First-principles data

[rev-vdW-DF2] loss of CH3CH(CH2)CH3 from adsorbed Zr(CH3CH(CH2)CH3)Br3, giving ZrBr3* + CH3CH(CH2)CH3* on Al-terminated D023-ZrAl3(110): Zr–C distance in the transition state, breaking bond = 4.06 Å, abs(ν_imag) at the TS, rigid slab = 32 cm-1, net adsorbate charge at the transition state from Bader analysis = -1.40 e, change in forward activation energy on including zero-point energy = -0.04 eV